Calculations on LaYMg5Cd (space group P4/mmm) with vdW-DF-cx (remark: doubtful: it includes the strain energy of another functional's geometry) yield a formation energy of -0.1 eV/atom.
With GLLB-SC, we obtain for Mo4SeS2Te5 (space group Cm) (remark: doubtful) an electron effective mass of 0.87 m_e.
With r²SCAN, we obtain for Cs2OsO2F4 (space group I4/mmm) a lattice constant a of 6.548 Å and a lattice constant c of 8.701 Å.
With DFT-LDA, we obtain for magnesium-site gold (Au_{Mg}) (14-fold site) in Ba4Mg3Ag (space group P4/mmm) (1 in 12) (remark: doubtful: it includes the strain energy of another functional's geometry) a substitution energy of -0.9 eV.